Simulation summary

compound  symmetry  functional  nearest neighbours (Al–Al) [Å]  nearest neighbours (Ga–Al) [Å]  nearest neighbours (Y–Ga) [Å]
YGa6Al5  Cmmm  DFT (r2SCAN)  2.60  2.76  3.04